Calculated properties

1. molybdenum impurity at the Σ5 (310)[001] symmetric tilt boundary in fcc iridium, areal solute density 1.07 atoms/nm²: PBEsol (remark: the same calculation in r2SCAN missed its lab check) segregation energy from its most stable site in bulk Ir (negative if bound) (most stable site) -0.27 eV